crystal & symmetry & case & theory & result \\
\hline
HfO₄Sr₂ & Pbam, #55 & - & CAM-B3LYP & volume 15 Å³ per atom \\
CuPt-type In₀.₅Al₀.₅P & - & external pressure of 2 GPa & DFT (LDA) & volume 22 Å³ per atom \\
BCo & Pnma, #62 & (010) in-plane biaxial strain of -1.5% & BLYP & DOS near E_F (about ±0.2 eV) 0.261 states/eV per atom; energy relative to the unstrained structure 4.975 meV per atom; mean in-plane stress σ_∥ (positive = tensile) -6.615 GPa \\
SnGe6C & Pm & - & DFT-r2SCAN & ρ 5.595 g/cm3; mean nearest-neighbour distance 2.260 Å; unit-cell edge length a 6.375 Å; unit cell dimension b 3.861 Å; lattice constant c 6.830 Å; β (conventional cell) 90.13 degrees \\